DFT results

PBEsol predicts that the band of the symmetric C-H stretch of CH3 bonded to C (one mode per cell) at the reacting site after the step Pt(MeCp)Me3 → Pt(MeCp)Me2* + Me* on bare Mo(110) surface (simulation cell of 1.1 nm²) (remark: other bonds also changed, which the equation doesn't show; the product may have lower forms) has a mean length of the stretching bonds of 1.109 Å.
rev-vdW-DF2 gives the band of the Ge-Si stretch of SiH3 bonded to Ge (one mode per cell) at the reacting site after the step SiH4(g) → SiH3* + H* (at neighbouring atoms of two dimers in one row (bare Ge and bare Ge)) on clean, 2×1-reconstructed (001) face of silicon (simulation cell of 2.4 nm²) (remark: the product may have lower forms) a mean length of the stretching bonds of 2.387 Å.
rev-vdW-DF2 gives the band of the O-H stretch of OH bonded to Si (2 modes per cell) at the reacting site before the step O-SiMe3* + [AlMe2(OiPr)]2 → O-Al2Me3(OiPr)2* + SiMe4 (earlier: SiMe3(NMe2) binds at O-H and loses NMe2 as HNMe2) on (101) surface of α-cristobalite SiO2 with 4.9 Q³ silanols/nm² (simulation cell of 1.6 nm²) a mean length of the stretching bonds of 0.975 Å.
rev-vdW-DF2 predicts that the band of the antisymmetric Zn-O stretch of O bonded to Mo and three Zn (the lower in wavenumber of 2 such; one mode per cell) at the reacting site after the step MoO2Cl2 → MoO2Cl* + Cl* on bare wz-ZnO(10-10) (simulation cell of 1.3 nm²) (remark: the product may have lower forms) has a mean length of the stretching bonds of 2.088 Å.
rev-vdW-DF2 gives the band of the C-O stretch of CO bonded to Ru (mixed with the C-O stretch of CO bonded to W; one mode per cell) at the reacting site after the step W(CO)6 → W(CO)5* + CO* on bare Ru(0001) surface (simulation cell of 1.0 nm²) (remark: the product may have lower forms) a mean length of the stretching bonds of 1.161 Å.
PBEsol gives the band of the symmetric Si-Cl stretch of Cl bonded to Si (the 2nd highest in wavenumber of 3 such; one mode per cell) at the reacting site before the step O-Si(SiCl3)Cl2* + H2O → O-Si(SiCl3)Cl(OH)* + HCl (earlier: Si2Cl6 binds at O-H and loses Cl as HCl; SiCl3 = trichlorosilyl) on amorphous InGaZnO4 surface model (OH coverage = 6.9 nm⁻²) (simulation cell of 1.2 nm²) (remark: one small patch, and a learned potential made the glass) a mean length of the stretching bonds of 2.059 Å.
r2SCAN+rVV10 predicts that the band of the N-H stretch of NH bonded to two Si (one mode per cell) at the reacting site after the step N-H* + HfI4 → N-HfI3* + HI on β-Si3N4(0001) with 6.0 NH2 and 6.0 NH per nm² (1.5 nm² cell) (remark: the product may have lower forms) has a mean length of the stretching bonds of 1.013 Å and a Cartesian force constant between the bond's two atoms (along the bond) of 41.1 eV/Å².
r2SCAN+rVV10 predicts that the band of the antisymmetric Hf-O stretch of O bonded to three Hf (the highest in wavenumber of 3 such; one mode per cell) at the reacting site before the step O-H* + (O)2HfCl2* → (O)3HfCl* + HCl (earlier: HfCl4 binds at O-H and loses Cl as HCl, then the grafted group loses Cl as HCl to another O-H; one surface proton had also moved) on hydroxylated (001) surface of monoclinic HfO2 with 7.6 bridging OH groups per nm² (simulation cell of 1.1 nm²) has a mean length of the stretching bonds of 1.992 Å, a Cartesian force constant between the bond's two atoms (along the bond) of 14.3 eV/Å² and a share of the named motion in the band of 61 %.
PBEsol predicts that the band of the antisymmetric N-H stretch of weakly hydrogen-bonded NH2 bonded to Ga (one mode per cell) at the reacting site after the step N-H* + HfCl4 → N-HfCl3* + HCl on GaN(10-10), with one NH2 on each top Ga and one H on each top N (1.0 nm² cell) (remark: the product may have lower forms) has a mean length of the stretching bonds of 1.027 Å.
r2SCAN+rVV10 gives the band of the symmetric Rh-Si stretch of Si bonded to three Rh (one mode per cell) at the reacting site after the step SiH3* → SiH2* + H* (earlier: SiH4 dissociates at its bond to H) on bare Rh(111) surface (simulation cell of 1.0 nm²) (remark: two H had left the Si atom beforehand, which the equation doesn't show; the product may have lower forms) a mean length of the stretching bonds of 2.298 Å and a Cartesian force constant between the bond's two atoms (along the bond) of 7.2 eV/Å².
rev-vdW-DF2 predicts that the band of the N-H stretch of weakly hydrogen-bonded NH bonded to three Al (the higher in wavenumber of 2 such; one mode per cell) at the reacting site after the step O-H* + MoO2Cl2 → O-MoO2Cl* + HCl on AlN(10-10) with OH and H coadsorbed one per site on all first-layer Al and N atoms respectively (simulation cell of 0.9 nm²) (remark: the product may have lower forms) has a mean length of the stretching bonds of 1.034 Å.
r2SCAN+rVV10 gives the band of the O-H stretch of weakly hydrogen-bonded OH bonded to two Al (one mode per cell) at the reacting site after the step O-MoCl4* + H2O → O-MoCl3(OH)* + HCl (earlier: MoCl5 binds at O-H and loses Cl as HCl) on (0001)-oriented α-Al2O3 with a hydroxylated surface (15.3 bridging OH sites/nm²) (simulation cell of 1.4 nm²) (remark: the product may have lower forms) a mean length of the stretching bonds of 0.960 Å, a Cartesian force constant between the bond's two atoms (along the bond) of 49.5 eV/Å² and a hydrogen-bond length from H to Cl of 2.60 Å.
r2SCAN+rVV10 predicts that the band of the Mo-O stretch of O bonded to Mo (one mode per cell) at the reacting site after the step MoO2Cl2 → MoO2Cl* + Cl* on bare anatase TiO2(101) (1.2 nm² cell) (remark: the product may have lower forms) has a mean length of the stretching bonds of 1.667 Å and a Cartesian force constant between the bond's two atoms (along the bond) of 52.8 eV/Å².
rev-vdW-DF2 gives the band of the antisymmetric Ti-N stretch of N bonded to Mo and five Ti (the lower in wavenumber of 2 such; one mode per cell) at the reacting site after the step MoO2Cl2 → MoO2Cl* + Cl* on bare TiN(100) (1.2 nm² cell) (remark: the product may have lower forms) a mean length of the stretching bonds of 2.147 Å.
r2SCAN+rVV10 gives the band of the Ru-C stretch of CH bonded to two C and Ru (one mode per cell) at the reacting site after the step RuCp2 → C10H9Ru* + H* (RuCp2 dissociates at a C-H bond of a ring) on Ir(111) with 0.25 ML of O in fcc hollows, (2×2) (simulation cell of 1.0 nm²) (remark: the product may have lower forms) a mean length of the stretching bonds of 2.174 Å, a Cartesian force constant between the bond's two atoms (along the bond) of 6.5 eV/Å² and a share of the named motion in the band of 44 %.